{"formula": "CaGd₇Al₇SiO₂₄", "sg": "P1, no. 1", "xc": "r2SCAN", "B0 [GPa]": 204}
{"formula": "Ac₂O₂S", "sg": "P-3m1, no. 164", "xc": "r2SCAN", "formation energy per atom [eV atom⁻¹]": -3.4}
{"formula": "Cs₂Cu₃Au₃S₄", "sg": "Cm, no. 8", "case": "(010)-oriented surface", "xc": "r2SCAN+rVV10", "γ_surf [J m⁻²]": 0.4}
{"formula": "BaMg₂₇B₄₈", "sg": "P-62m, no. 189", "xc": "PBEsol", "formation energy per atom [eV atom⁻¹]": -0.1}
{"formula": "HfMo", "sg": "Pm-3m, no. 221", "case": "(110)-oriented surface", "xc": "r2SCAN", "work function Φ [eV]": 4.5}
{"formula": "CaNi₃O₆", "sg": "R-3, no. 148", "xc": "r2SCAN+U", "B0 [GPa]": 120}
{"formula": "NiSc₂S₃", "sg": "C2/c, no. 15", "xc": "r2SCAN", "net magnetic moment μ [Bohr magnetons per atom]": 0.0}
{"formula": "Sc₅Pt₂₆Te₁₀", "sg": "P2/m, no. 10", "xc": "r2SCAN", "mass density [g/cm³]": 11.93, "E_hull (compound itself excluded from the hull) [meV atom⁻¹]": 44, "cohesive energy of the solid [eV atom⁻¹]": 5.35, "DOS at EF [per eV per atom]": 0.41}